Calculated properties

- perovskite CaTiO3 supercell of 8 formula units with 1 Ti replaced by Ga and 1 H added interstitially, lowest-energy config. found, stress = 0, SG P1, pseudocubic a ≤ b ≤ c: PBEsol on r2SCAN+rVV10 geometries (remark: not checked against measurements) average a-axis dynamical effective charge of gallium 4.16 e, average Born effective charge of Ga along the b axis 4.21 e, average Born effective charge of Ga along the c axis 3.69 e, average a-axis dynamical effective charge of oxygen -2.92 e, average Born effective charge of O along the b axis -2.93 e, average Born effective charge of O along the c axis -2.89 e
- isolated neutral C–Zn diatomic system, lowest state found, referenced to the free atoms: scalar-relativistic LDA (remark: not checked against measurements) two-body interaction energy at 0.9 Å separation 41.46 eV, two-body interaction energy at 1 Å separation 25.56 eV, two-body interaction energy at 1.1 Å separation 15.29 eV, two-body interaction energy at 1.2 Å separation 8.580 eV, two-body interaction energy at 1.3 Å separation 4.246 eV, two-body interaction energy at 1.4 Å separation 1.505 eV